First-principles data

TiBr4* on TiSi2(131) (C54 phase, Si/Ti termination, cell with a < b < c) was studied in rev-vdW-DF2 (remark: some starts fell apart, so it may be short-lived), where its smallest bond length between Ti of the adsorbate and Si of the surface equals 2.49 Å, its nearest-neighbor distance from adsorbate Ti to surface Ti equals 3.05 Å, its smallest bond length between Br of the adsorbate and Ti of the surface equals 2.54 Å, its smallest bond length between Br of the adsorbate and Si of the surface equals 2.70 Å and its maximum Ti-Br bond length within the adsorbate equals 2.91 Å.